With r2SCAN, we obtain for rhombohedral zirconium cadmium gallium nitride Zr₁₆Cd₅Ga₅N₈ [R3m] a B0 of 135 GPa.